We ran LDA on rhombohedral Mg₂SnGeO₆ (R3, #146) (remark: doubtful: it includes the strain energy of another functional's geometry) and found that its enthalpy of mixing ΔH_mix from the R32 end members MgGeO₃ and MgSnO₃ is -1.271 meV/atom.